DFT results

## MoWN (space group I4₁md, #109), B atom occupying a N lattice site (BN), with 25% boron
DFT (LDA) results
density of states within about 0.4 eV of the Fermi level: 0.483 states/eV per atom

## Nb₄CN₄ (space group I4/m, #87)
PET-OMAD-S (machine-learned potential) results
formation energy: -0.99 eV/atom

## Pb3Cd3SeS2Te3 (space group Cm)
RPBE results
hole mass (harmonic mean over directions): 0.481 m_e
energy of mixing from PbCdSeTe and PbCdSTe in the R3m structure: 0.805 meV/atom

## demicheleite-(Cl) (bismuth thiochloride), Sb atom occupying a S lattice site (SbS), 1 in every 8 substituted
r2SCAN+D3(BJ) results
computed widest gap near the Fermi level: 1.003 eV
computed gap between filled and empty levels: 0.376 eV
lab value: undoped BiSCl (SbSI type, Pnma): band gap 1.89 eV

## WNbS₃Se (space group Cm, #8)
PBE+D3(BJ) results
lattice constant a: 12.08 Å
lattice constant b: 3.267 Å
lattice constant c: 5.662 Å
density: 6.798 g/cm³
mean distance to the nearest neighbour: 2.437 Å
β of the conventional cell: 98.89 °

## ordered Sn₀.₅Si₀.₅O₂ (space group Pmn2₁, #31)
PBE0@PBE results
computed band gap: 4.61 eV

## ScYN₂(0 1 0) (space group C2/m, #12), 5.0 Å slab
DFT-PBEsol results
mean distance to the nearest neighbour: 2.152 Å
distance between the film's outermost nuclei: 3.269 Å
shortest distance between two atoms: 2.025 Å

## face-centered cubic copper(3 1 1), 8.5 Å slab
DFT (LDA) results
computed band gap: 0.00 eV
lab value: bulk Cu (Fm-3m): band gap 0 eV (a metal, no gap)

## NiRuGe₂(1 0 0) (space group Pmn2₁, #31), 4.7 Å slab
DFT-PBEsol results
surface energy: 1.87 J/m2

## Cs2TaCl6 (space group Fm-3m), (111) surface, 12.3 Å film
DFT-PBE results
mean distance to the nearest neighbour: 2.706 Å
distance between the film's outermost nuclei: 8.965 Å
shortest distance between two atoms: 2.416 Å

## orthorhombic dinickel germanide
DFT-PBE results
lattice constant a: 5.154 Å
lattice constant b: 3.837 Å
lattice constant c: 7.270 Å
density: 8.778 g/cm³
mean distance to the nearest neighbour: 2.391 Å
shortest distance between two atoms: 2.374 Å

## NiFe₄, film, in (001) orientation,, thickness ≈ 7 Å, Ru substituted for the outermost Fe
DFT-PBEsol results
net magnetic moment: 1.41 μB/atom

## Sn₄Pd(0 0 1) (space group Ccce, #68), 9.6 Å slab
DFT-PBEsol results
density of states within about 0.2 eV of the Fermi level: 0.505 states/eV per atom

## Co₅Ir (space group Cmmm, #65)
MACE-MPA-0 (machine-learned potential) results
remark: without LO-TO splitting
highest zone-center phonon frequency: 222 cm-1

## Ti₂EuBaO₆ (space group P4/mmm, #123)
MACE-MPA-0 (machine-learned potential) results
bulk modulus: 175 GPa

## Sn₂GeSiO₈ (space group C2, #5)
DFT-PBE results
remark: doubtful: the cell and its end members may not have kept one structure
energy of mixing from Ge3SiO8 and Sn3SiO8 in the C2 structure: -4.963 meV/atom

## NiZrGe₂(1 0 0) (space group Pmn2₁, #31), 5.9 Å slab
DFT (r2SCAN) results
work function: 4.22 eV

## AuRbO(1 1 0) (space group I4/mmm, #139), 7.0 Å slab
HSE06@PBE results
computed band gap: 2.90 eV

## ordered Ga₀.₈Al₀.₂As (space group Cm, #8), neutral vacant Ga site (VGa) (site 1 of 4), relative to the pure elements, supercell of 30 atoms
MACE-MPA-0 (machine-learned potential) results
formation energy: 2.41 eV

## stishovite (silicon(IV) oxide) (space group P4₂/mnm, #136), (1 1 0) slab, 5.9 Å slab
DFT (LDA) results
remark: doubtful: it includes the strain energy of another functional's geometry
surface energy: 1.36 J/m2
lab value: SiO2 (phase not stated): mean surface energy 0.287 J/m² (surface free energy in vacuo)

## Al5In3Ga4As12 (space group P1)
DFT (r2SCAN) results
hole mass (harmonic mean over directions): 0.190 m_e

## CuZrSi₂ (space group P4/nmm, #129), -1% biaxial strain in the (001) plane, indexed on the ordered cell
DFT-PBE results
lattice constant a: 3.673 Å
lattice constant c: 9.170 Å

## NbCrC₂(11-20) (space group P-6m2, #187), 5.8 Å slab
DFT (r2SCAN) results
remark: doubtful
work function: 3.83 eV

## Ga₃ScO₆ (space group R3, #146)
DFT-PBEsol results
mean electron effective mass: 0.32 m_e

## Ni₂Pt(10-11) (space group P-3m1, #164), 8.5 Å slab
DFT-PBE results
work function: 4.68 eV

## Ti₂NbHf₂C₅(0 1 0) (space group Imm2, #44), 8.9 Å slab
DFT-PBEsol results
remark: doubtful
density of states within about 0.2 eV of the Fermi level: 0.274 states/eV per atom

## SiGeO4 (space group Cmmm), (010) surface, 9.3 Å film
DFT-PBE results
electron affinity: 5.72 eV

## ordered TaAs₀.₅P₀.₅(11-20) (space group P-6m2, #187), 10.1 Å slab
SevenNet-l3i5 (machine-learned potential) results
surface energy: 1.86 J/m2

## tellurium (Te) (space group P3₁21, #152), substitutional I atom (ITe), 1 in every 27 substituted
DFT (r2SCAN) results
remark: doubtful: it includes the strain energy of another functional's geometry
substitution energy: 0.27 eV

## sodium lanthanum oxide (NaLaO₂) (space group R-3m, #166), (11-20) slab, 7.2 Å slab
SCAN results
ionization energy: 3.86 eV

## lead zirconate titanate 50/50 (Pb₂ZrTiO₆) (space group P4mm, #99), Al atom occupying a Pb lattice site (AlPb), 1 in every 6 substituted
r2SCAN+rVV10 results
computed widest gap near the Fermi level: 2.887 eV
computed gap between filled and empty levels: 0.000 eV

## ScInS3 (space group Cm), (010) surface, 5.7 Å film
DFT-PBE results
electron affinity: 4.59 eV